calcium-doped wurtzite ZnO (8.33% of cation sites), (0001) film, 0% epitaxial strain, one Zn₄₄Ca₄O₄₈ SQS supercell by r²SCAN+rVV10 (remark: not checked against measurements) -> longitudinal sound speed along c at open circuit 6.23 km/s